DFT results

Within rev-vdW-DF2, NH on the Si-terminated tetragonal MoSi$_2$(112) surface at an initial N coverage of 9.7 atoms/nm² (A = 1.24 nm²) (remark: the surface itself rearranges; the layer has a lower arrangement that the search missed; may include a further rebuilding of the surface) is found to have a nearest surface Si distance from adsorbate N of 1.75 Å and a N-H bond length of the adsorbed species of 1.01 Å.
Within rev-vdW-DF2, iPr-amd adsorbed on Si-terminated CoSi2(111) (iPr-amd: N,N'-diisopropylacetamidinate) is found to have a nearest surface Si distance from adsorbate N of 1.89 Å, a nearest surface Co distance from adsorbate N of 2.10 Å, a r$_{max}$(C–C), adsorbate-internal bonds of 1.53 Å and a d$_{max}$(C-N) within the adsorbate of 1.53 Å.